{"formula": "Cr2 Sc1 Te4", "sg": "C2/m", "case": "(001) surface, film 12.2 angstroms in thickness", "xc": "HSE", "total magnetic moment per atom [μB per atom]": 1.00}
{"formula": "L12 PtCu₃", "case": "Si substituting for Pt, site fraction 1/8", "xc": "r²SCAN", "lattice parameter a [Å]": 3.673, "mean dopant-site bond length (CN = 12) [Å]": 2.561, "volume change per atom [%]": -0.862}